{"compound": "Cr3Rh2O12", "space_group": "Pbcn", "method": "r2SCAN+U", "G-modulus [GPa]": 49, "Young's modulus (Y) [GPa]": 121}